When the reaction CHCHCHCHC* + O* → CCHCHCHC* + OH* on the Ru(0001) surface is calculated with optB88-vdW//rev-vdW-DF2 (remark: the same calculation in rev-vdW-DF2 missed its lab check), the activation barrier from the separately adsorbed reactants is 1.44 eV. We ran RPBE//rev-vdW-DF2 on Al(C₂H₅)₃F* + RhF₅* -> Al(C₂H₅)₂F* + Rh(C₂H₅)F₅* on Al/Rh-terminated RhAl (110) (remark: a bond is so stretched that an adsorbate may be little more than its pieces; the barrier may be far too high, as the path may not begin at the reactant's lowest pose; the path may not begin at the reactant's pose; only an estimate, as no saddle converged; a reactant or product has no intact minimum) and found that its activation barrier from the separately adsorbed reactants is 1.73 eV. When the reaction MoH2* + H* → MoH* + H2* on Mo(111) is calculated with RPBE//rev-vdW-DF2 (remark: the top lies below the separated reactants or products), the activation barrier from the separately adsorbed reactants is 0.99 eV. When the reaction Rh(CH₂CHCH₂)₂* + H* → Rh(CH₂CHCH₂)* + CH₃CHCH₂* on the Rh(111) surface is calculated with optB88-vdW//rev-vdW-DF2 (remark: the same calculation in rev-vdW-DF2 missed its lab check; the saddle is only one stage's, and another may be higher; DFT didn't follow the whole path), the activation barrier from the separately adsorbed reactants is 0.87 eV. When the reaction Ti(N(CH3)2)* + H* → Ti* + HN(CH3)2* on Si/Ti-terminated C54-TiSi2(131) (axes a < b < c) is calculated with RPBE//rev-vdW-DF2, the activation barrier from the separately adsorbed reactants is 1.28 eV. When adsorbed H₂ + adsorbed F → adsorbed HF + adsorbed H over Ir(211) is calculated with r²SCAN+rVV10//rev-vdW-DF2 (remark: the same calculation in rev-vdW-DF2 missed its lab check; the program warned about an electronic state; the path may rise further; only an estimate, as no saddle converged), the activation barrier from the separately adsorbed reactants is 0.11 eV. We ran rev-vdW-DF2 on the reaction Ir(acac)* + H* → Ir* + Hacac* on Al/Ir-terminated IrAl(110) (Hacac: acetylacetone (enol), acac: acetylacetonate) (remark: this method missed its lab check) and found that its activation barrier from the separately adsorbed reactants is 1.69 eV. When the reaction Ni(Me-amd)* + H* → Ni* + HMe-amd* on Si-terminated NiSi2(111) (HMe-amd: N,N'-dimethylacetamidine, Me-amd: N,N'-dimethylacetamidinate) is calculated with optB88-vdW//rev-vdW-DF2 (remark: the same calculation in rev-vdW-DF2 missed its lab check), the activation barrier from the separately adsorbed reactants is 1.64 eV.